Q: What does r2SCAN meta-GGA give for Ag2MnTe2 (space group Cc)?
A: The largest atomic moment is 4.28 μB, the magnetisation is 0.00 T and the lead of parallel spins over the best other order is -84.4 meV per magnetic atom.

Q: What does r2SCAN meta-GGA give for Al₃ScO₆ (space group R32)?
A: The volume is 9 Å³ per atom.

Task: estimate the r2SCAN fit to orders, Monte Carlo result for CuMn₂NaAs₂ (space group I4₁md) (transition: Néel).
Answer: Néel temperature by the fit to orders 307 K

Task: estimate the r2SCAN meta-GGA result for TlSe-type In₀.₅Ga₀.₅Te (space group I4/mcm).
Answer: theoretical band gap 0.1 eV

Q: What does a learned potential, which relaxed it where DFT didn't give for ZrCl₂ (space group C2/m)?
A: The volume, as a learned potential alone relaxes it is 21.68 Å³ per atom, the formation energy, as a learned potential alone relaxes it is -1.803 eV per atom and the energy above rivals, as a learned potential alone relaxes it is 125 meV per atom.

Q: What does r2SCAN meta-GGA give for IrGe₂ (space group Fm-3m)?
A: The volume is 17 Å³ per atom.

Task: estimate the r2SCAN meta-GGA result for Fe₂LaCaO₆ (space group P-1).
Answer: largest atomic moment 3.69 μB, magnetisation 0.00 T, size of the spin polarisation at Fermi level 12 % and lead of parallel spins over the best other order -49 meV per magnetic atom

Task: estimate the r2SCANh result for WPb₂SrO₆ (space group I4/m).
Answer: theoretical band gap 2.8 eV